Simulation summary

We ran r2SCAN+SOC on CaMgAu2In2 (space group P-3m1) and found that its energy of formation is -0.58 eV/atom. We ran MACE-MPA-0 (machine-learned potential) on monoclinic Nb4V3WAl4 (space group #10) and found that its energy of formation is -0.19 eV/atom. We ran PBEsol on tetragonal RbKTe (space group #129) and found that its energy of formation is -0.98 eV/atom. We ran MACE-MPA-0+D3(BJ) (machine-learned potential) on rhombohedral Cd2Zn3Se3Te2 (space group #160) and found that its energy of formation is -0.49 eV/atom. When Hg3ZnSe2Te2 (space group Amm2) is calculated with OFR2, the energy of formation is -0.27 eV/atom. When trigonal BaTaBiO6 (space group #149) is calculated with r2SCAN+D3(BJ)-ATM, the energy of formation is -2.36 eV/atom. We ran r2SCAN on orthorhombic C3Ge3Si2 (space group #25) and found that its energy of formation is 0.36 eV/atom. We ran r2SCAN on monoclinic Mg2SeS3 (space group #6) and found that its energy of formation is -0.97 eV/atom. We ran HSE06 on Y2Ir2In (space group Immm) and found that its energy of formation is -0.88 eV/atom. We ran PET-OMat-S (machine-learned potential) on trigonal Li3TbBi2 (space group #164) and found that its energy of formation is -0.65 eV/atom. When Ag5Y (space group P4/mmm) is calculated with optB88-vdW (remark: doubtful: it includes the strain energy of another functional's geometry), the energy of formation is -0.13 eV/atom. We ran SCAN on quaternary Heusler CrFeCoGa (space group F-43m) (remark: doubtful: it includes the strain energy of another functional's geometry) and found that its energy of formation is 0.02 eV/atom.